DFT results

rhombohedral Au3NbS3Te (#160) / revTPSS / electron effective mass m* 0.28 m_e
hexagonal TiBiTe2 (#187) / PET-OMat-S (machine-learned potential) / B_0 46 GPa
monoclinic MgAgInTe3 (#8) / optPBE-vdW / lowest optical phonon frequency at Γ (imaginary shown as negative) 27.14 1/cm
orthorhombic CsRb2KI4 (#65) / r²SCAN+D4 / formation energy -1.9 eV/atom